Calculated properties

With DD-RSH-CAM, we obtain for Cu substituting for C (Cu_C) in silicon carbodiimide nitride (Si₂CN₄) in Aea2 a distance between Cu and its nearest neighbor N in the -3 charge state of 1.87 Å and a Cu displacement from the ideal lattice site, charge state -3 of 0.84 Å.